Simulation summary

* Co7Mn (Fm-3m), (001)-plane biaxial strain: +2%: PBEsol+DMFT long-time d-shell moment in the paramagnet (maximum over sites) 2.346 Bohr magnetons, maximum short-time (τ = 0) d-shell moment 2.907 Bohr magnetons
* Mn2SiGe (P21): PBEsol+DMFT long-time d-shell moment in the paramagnet (maximum over sites) 1.165 Bohr magnetons, maximum short-time (τ = 0) d-shell moment 2.231 Bohr magnetons, quasiparticle mass enhancement 2.467
* D019 SnTi3 (P63/mmc): PBEsol+DMFT long-time d-shell moment in the paramagnet (maximum over sites) 0.254 Bohr magnetons, maximum short-time (τ = 0) d-shell moment 1.691 Bohr magnetons, quasiparticle mass enhancement 1.292
* CoBr3 (cobalt(III) bromide) (C2/m): PBEsol+DMFT long-time d-shell moment in the paramagnet (maximum over sites) 0.211 Bohr magnetons, maximum short-time (τ = 0) d-shell moment 1.242 Bohr magnetons
* hexagonal molybdenum disilicide, (10-10)-plane biaxial strain: -0.8%: PBEsol+DMFT long-time d-shell moment in the paramagnet (maximum over sites) 0.000 Bohr magnetons, maximum short-time (τ = 0) d-shell moment 1.671 Bohr magnetons
* Ni6FeW (P4/mmm), pressure: 7.5 GPa: PBEsol+DMFT long-time d-shell moment in the paramagnet (maximum over sites) 2.610 Bohr magnetons, maximum short-time (τ = 0) d-shell moment 2.775 Bohr magnetons
* PtVSe4 (C2/m): PBEsol+DMFT long-time d-shell moment in the paramagnet (maximum over sites) 1.320 Bohr magnetons, maximum short-time (τ = 0) d-shell moment 2.135 Bohr magnetons, quasiparticle mass enhancement 2.521
* Ni4PtCo2Mn (P4/mmm): PBEsol+DMFT long-time d-shell moment in the paramagnet (maximum over sites) 3.200 Bohr magnetons, maximum short-time (τ = 0) d-shell moment 3.451 Bohr magnetons
* Ni5Ir (P-62m), pressure: 8 GPa: PBEsol+DMFT long-time d-shell moment in the paramagnet (maximum over sites) 0.263 Bohr magnetons, maximum short-time (τ = 0) d-shell moment 1.057 Bohr magnetons, quasiparticle mass enhancement 1.687
* Au2Cu2Ni5 (Immm), (001) in-plane biaxial strain of +2%, no out-of-plane cell relaxation: PBEsol+DMFT long-time d-shell moment in the paramagnet (maximum over sites) 0.376 Bohr magnetons, maximum short-time (τ = 0) d-shell moment 1.023 Bohr magnetons, quasiparticle mass enhancement 2.553
* V3Se4 (P-1): PBEsol+DMFT long-time d-shell moment in the paramagnet (maximum over sites) 2.143 Bohr magnetons, maximum short-time (τ = 0) d-shell moment 2.572 Bohr magnetons
* FeIr3Ni2 (Cmmm): PBEsol+DMFT long-time d-shell moment in the paramagnet (maximum over sites) 1.992 Bohr magnetons, maximum short-time (τ = 0) d-shell moment 2.449 Bohr magnetons
* RhB2 (Pmmn): PBEsol+DMFT long-time d-shell moment in the paramagnet (maximum over sites) 0.080 Bohr magnetons, maximum short-time (τ = 0) d-shell moment 1.289 Bohr magnetons, quasiparticle mass enhancement 1.048
* Au8Cr (I4/mmm): PBEsol+DMFT long-time d-shell moment in the paramagnet (maximum over sites) 4.427 Bohr magnetons, maximum short-time (τ = 0) d-shell moment 4.495 Bohr magnetons
* RePdO4 (P21/c): PBEsol+DMFT long-time d-shell moment in the paramagnet (maximum over sites) 0.119 Bohr magnetons, maximum short-time (τ = 0) d-shell moment 0.914 Bohr magnetons, quasiparticle mass enhancement 1.086
* TlPd2Pt (P4/mmm), (001)-plane biaxial strain: +1.6%: PBEsol+DMFT long-time d-shell moment in the paramagnet (maximum over sites) 0.037 Bohr magnetons, maximum short-time (τ = 0) d-shell moment 0.714 Bohr magnetons, quasiparticle mass enhancement 1.034
* NbCo3 (I4/mmm), at 1.5 GPa: PBEsol+DMFT long-time d-shell moment in the paramagnet (maximum over sites) 0.434 Bohr magnetons, maximum short-time (τ = 0) d-shell moment 1.726 Bohr magnetons, quasiparticle mass enhancement 1.642
* MnCoB2 (Pmc21), at 6 GPa: PBEsol+DMFT long-time d-shell moment in the paramagnet (maximum over sites) 0.994 Bohr magnetons, maximum short-time (τ = 0) d-shell moment 2.123 Bohr magnetons, quasiparticle mass enhancement 1.924
* Ni3Rh2 (Immm): PBEsol+DMFT long-time d-shell moment in the paramagnet (maximum over sites) 0.230 Bohr magnetons, maximum short-time (τ = 0) d-shell moment 1.259 Bohr magnetons, quasiparticle mass enhancement 1.613
* ZrFe4Hf (F-43m), under uniaxial strain of +2% in the [001] direction: PBEsol+DMFT long-time d-shell moment in the paramagnet (maximum over sites) 0.775 Bohr magnetons, maximum short-time (τ = 0) d-shell moment 1.953 Bohr magnetons, quasiparticle mass enhancement 1.941
* AlV2B2 (Cmmm), constrained to the Mn2AlB2 lattice: PBEsol+DMFT long-time d-shell moment in the paramagnet (maximum over sites) 0.297 Bohr magnetons, maximum short-time (τ = 0) d-shell moment 1.802 Bohr magnetons, quasiparticle mass enhancement 1.279
* RhIrGe4 (P4/mmm): PBEsol+DMFT long-time d-shell moment in the paramagnet (maximum over sites) 0.012 Bohr magnetons, maximum short-time (τ = 0) d-shell moment 1.147 Bohr magnetons, quasiparticle mass enhancement 1.012
* AlV3Mn2S8 (R-3m): PBEsol+DMFT long-time d-shell moment in the paramagnet (maximum over sites) 4.693 Bohr magnetons, maximum short-time (τ = 0) d-shell moment 4.728 Bohr magnetons
* VSe (vanadium monoselenide) (P63/mmc), (0001)-plane biaxial strain: -1%: PBEsol+DMFT (remark: not the ground state) long-time d-shell moment in the paramagnet (maximum over sites) 2.943 Bohr magnetons, maximum short-time (τ = 0) d-shell moment 3.096 Bohr magnetons
* Ni4Mn2NbTa (P4/mmm), under uniaxial strain of +1% in the [001] direction: PBEsol+DMFT long-time d-shell moment in the paramagnet (maximum over sites) 2.130 Bohr magnetons, maximum short-time (τ = 0) d-shell moment 2.751 Bohr magnetons
* FeMn2Ca3O9 (P3m1): PBEsol+DMFT long-time d-shell moment in the paramagnet (maximum over sites) 3.463 Bohr magnetons, maximum short-time (τ = 0) d-shell moment 3.653 Bohr magnetons
* Al5Zn2Ti (C2/m), (010)-plane biaxial strain: -2%: PBEsol+DMFT long-time d-shell moment in the paramagnet (maximum over sites) 0.104 Bohr magnetons, maximum short-time (τ = 0) d-shell moment 1.673 Bohr magnetons, quasiparticle mass enhancement 1.067
* Al4Fe3Mn2 (P-3m1), pressure: 8 GPa: PBEsol+DMFT long-time d-shell moment in the paramagnet (maximum over sites) 1.645 Bohr magnetons, maximum short-time (τ = 0) d-shell moment 2.381 Bohr magnetons, quasiparticle mass enhancement 2.902
* Al2Os3Cr (Cmmm): PBEsol+DMFT long-time d-shell moment in the paramagnet (maximum over sites) 0.721 Bohr magnetons, maximum short-time (τ = 0) d-shell moment 2.004 Bohr magnetons, quasiparticle mass enhancement 1.320
* Ba4NiAgO8 (Cmmm): PBEsol+DMFT long-time d-shell moment in the paramagnet (maximum over sites) 0.109 Bohr magnetons, maximum short-time (τ = 0) d-shell moment 1.207 Bohr magnetons, quasiparticle mass enhancement 1.131
* VW3Te8 (P-6m2): PBEsol+DMFT long-time d-shell moment in the paramagnet (maximum over sites) 0.764 Bohr magnetons, maximum short-time (τ = 0) d-shell moment 2.010 Bohr magnetons, quasiparticle mass enhancement 1.632
* CoW5 (Cmmm): PBEsol+DMFT long-time d-shell moment in the paramagnet (maximum over sites) 1.023 Bohr magnetons, maximum short-time (τ = 0) d-shell moment 1.658 Bohr magnetons, quasiparticle mass enhancement 2.120